Simulation summary

When NaLiMnI2Br2 (C2, monoclinic) is calculated with DFT-PBEsol (remark: doubtful: the cell and its end members may not have kept one structure), the excess enthalpy over a mechanical mixture of I-4 NaLiMnI4 and I-4 NaLiMnBr4 is -5.719 meV atom⁻¹.